First-principles data

Al2IrO6 (P4_2/mnm) was studied in r2SCAN, where its mass density equals 6.67 g/cm³, its energy above the convex hull of competing phases equals 42 meV/atom, its cohesive energy (E_coh) equals 5.62 eV/atom and its DOS at the Fermi level equals 0.13 per eV per atom.
Sc5SbSe4 (R-3m) was studied in r²SCAN+rVV10, where its mass density equals 5.13 g/cm³, its energy above the convex hull of competing phases equals 44 meV/atom, its cohesive energy (E_coh) equals 5.15 eV/atom and its DOS at the Fermi level equals 0.48 per eV per atom.
Within r2SCAN, Ni7Si (Fm-3m) is found to have a mass density of 8.68 g/cm³, an energy above the convex hull of competing phases of 20 meV/atom, a cohesive energy (E_coh) of 4.85 eV/atom and a DOS at the Fermi level of 0.85 per eV per atom.
Within r2SCAN, Ta2Cu2Be15 (R-3m) is found to have a mass density of 5.97 g/cm³, an energy above the convex hull of competing phases of 4 meV/atom, a cohesive energy (E_coh) of 4.45 eV/atom and a DOS at the Fermi level of 0.20 per eV per atom.
LaPtSi (I41md) was studied in r2SCAN, where its mass density equals 9.02 g/cm³, its energy above the convex hull of competing phases equals -62 meV/atom, its cohesive energy (E_coh) equals 6.01 eV/atom and its DOS at the Fermi level equals 0.63 per eV per atom.
Within r²SCAN+rVV10, BaSI (C2/m) is found to have a mass density of 4.59 g/cm³, an energy above the convex hull of competing phases of 47 meV/atom and a cohesive energy (E_coh) of 4.12 eV/atom.
Within r²SCAN+U, Ba3Fe2O6 (I4/mmm) is found to have a mass density of 5.98 g/cm³ and an energy above the convex hull of competing phases of -14 meV/atom.
NdCoZn4 (P-6m2) was studied in r2SCAN, where its mass density equals 7.75 g/cm³, its energy above the convex hull of competing phases equals 71 meV/atom and its DOS at the Fermi level equals 0.46 per eV per atom.
Within r²SCAN+rVV10, BaCdPF (P4/nmm) is found to have a mass density of 5.64 g/cm³, an energy above the convex hull of competing phases of -18 meV/atom and a cohesive energy (E_coh) of 4.07 eV/atom.
Within r²SCAN+U, α-MnB2O4 is found to have a mass density of 4.00 g/cm³ and an energy above the convex hull of competing phases of 20 meV/atom.
Within r2SCAN, TaFeP (Pnma) is found to have a mass density of 11.92 g/cm³, an energy above the convex hull of competing phases of -47 meV/atom, a cohesive energy (E_coh) of 6.07 eV/atom and a DOS at the Fermi level of 0.23 per eV per atom.
Within r2SCAN, Ag2CdSiO4 (I-4) is found to have a mass density of 6.56 g/cm³, an energy above the convex hull of competing phases of 73 meV/atom and a cohesive energy (E_coh) of 4.32 eV/atom.
double perovskite Cs2AgInF6 (Fm-3m) was studied in r²SCAN+rVV10, where its mass density equals 5.51 g/cm³, its energy above the convex hull of competing phases equals -21 meV/atom and its cohesive energy (E_coh) equals 3.95 eV/atom.
Within r2SCAN, Cu3HfSe4 (P-43m) is found to have a mass density of 6.18 g/cm³, an energy above the convex hull of competing phases of 74 meV/atom, a cohesive energy (E_coh) of 4.15 eV/atom and a DOS at the Fermi level of 0.96 per eV per atom.
BeCdSn2As4 (I-4) was studied in r2SCAN, where its mass density equals 5.44 g/cm³ and its energy above the convex hull of competing phases equals 23 meV/atom.
Sm2Ru5Ga9 (I4/mmm) was studied in r2SCAN, where its mass density equals 9.30 g/cm³, its energy above the convex hull of competing phases equals -24 meV/atom and its DOS at the Fermi level equals 0.20 per eV per atom.
HfNb6Mo2 (C2/m) was studied in r2SCAN, where its mass density equals 9.61 g/cm³, its energy above the convex hull of competing phases equals 13 meV/atom, its cohesive energy (E_coh) equals 6.30 eV/atom and its DOS at the Fermi level equals 1.07 per eV per atom.
AgO (P2_1/c) was studied in r2SCAN, where its mass density equals 7.60 g/cm³, its energy above the convex hull of competing phases equals -34 meV/atom and its cohesive energy (E_coh) equals 3.01 eV/atom. Experiment gives it a density of 7.48 g/cm³.
Within r²SCAN+U+rVV10, wolframite-type FeWO4 is found to have a mass density of 7.54 g/cm³ and an energy above the convex hull of competing phases of -84 meV/atom. As measured, FeWO4 (P2/c) has a density of 7.51 g/cm³ (ferberite, 298 K).
Fe3B2 (P4/mbm) was studied in r2SCAN, where its mass density equals 7.11 g/cm³, its energy above the convex hull of competing phases equals -2 meV/atom, its cohesive energy (E_coh) equals 5.53 eV/atom and its DOS at the Fermi level equals 0.43 per eV per atom.
Within r2SCAN, LuFeB4 (Pbam) is found to have a mass density of 8.31 g/cm³, an energy above the convex hull of competing phases of -51 meV/atom, a cohesive energy (E_coh) of 6.25 eV/atom and a DOS at the Fermi level of 0.19 per eV per atom.
ZnPdSeO6 (P-31c) was studied in r²SCAN+rVV10, where its mass density equals 6.23 g/cm³ and its cohesive energy (E_coh) equals 3.73 eV/atom.
Within r2SCAN, Ti3Ta2C5 (C2/m) is found to have a mass density of 8.90 g/cm³, a cohesive energy (E_coh) of 7.73 eV/atom and a DOS at the Fermi level of 0.257 per eV per atom.
Within r²SCAN+rVV10, ScZn3 (P6_3/mmc) is found to have a mass density of 6.30 g/cm³, an energy above the convex hull of competing phases of 29 meV/atom, a cohesive energy (E_coh) of 2.64 eV/atom and a DOS at the Fermi level of 0.41 per eV per atom.